Q: What does HSE06 on r²SCAN geometries give for an O atom (bonded to 1 In and 2 Ga; to 1 In, 2 Ga and 1 Zn without the defect; 3.22 Å from the defect) at interstitial H (charge -1; as a hydroxyl; nearest metals In at 2.5 Å, Zn at 2.5 Å, In at 2.8 Å, Ga at 2.9 Å and In at 3.0 Å) in low-density amorphous InGaZnO4 (4.75 g/cm³) (remark: such values missed their lab check; a learned potential made the glass; metals trap two of the electrons, and in HSE06 such forms are almost never as stable as charge +1)?
A: The C_Q (e²qQ/h) of ¹⁷O is -3.80 MHz.